First-principles data

We ran hybrid DFT (HSE06) on the point defect Sr_Ga in gallium mononitride (charge 0, spin 1/2, about Cs symmetry, nucleus: Ga with 4 N at 1.93 to 1.95 Å, 4.61 Å from the atom with the most spin, mean of 2 alike) (remark: rough, as it's sensitive to the k-mesh; the isotropic part lacks core polarization) and found that its principal value of A(⁶⁹Ga) closest to zero is 3.93 MHz, its middle principal value of A(⁶⁹Ga) by magnitude is -5.30 MHz and its gallium-69 hyperfine parameter along the principal axis of strongest coupling is -5.46 MHz.
When the point defect Br_O in beta-gallia (space group C2/m) (charge +2, spin 1/2, on the O site with 3 Ga at a mean 1.91 Å, about C1 symmetry, nucleus: Ga with 5 O at 1.90 to 2.07 Å and 1 Br at 2.49 Å, 3.83 Å from the atom with the most spin) is calculated with hybrid DFT (HSE06) (remark: this charge is never the stable one; the isotropic part lacks core polarization), the principal value of A(⁶⁹Ga) closest to zero is -8.68 MHz, the middle principal value of A(⁶⁹Ga) by magnitude is -9.28 MHz and the gallium-69 hyperfine parameter along the principal axis of strongest coupling is -9.71 MHz.